Calculated properties

trigonal InGa3As2Sb2 [P3m1] by PET-MAD-S 1.6 (machine-learned potential) (remark: without LO-TO splitting) → ω_max(Γ) 252 cm^-1